{"compound": "CuInHfS4", "space_group": "Imma", "system": "Hf on In's site", "method": "r2SCAN with HSE06 band edges", "remark": "further charges may be stable", "E(+/0) - E_VBM [eV]": 1.29, "E_CBM - E(+/0) [eV]": 0.01}
{"compound": "hafnon (hafnium orthosilicate)", "system": "O vacancy defect", "method": "PBE0", "E(2+/0) - E_VBM [eV]": 3.72, "E(0/2-) - E_VBM [eV]": 6.75}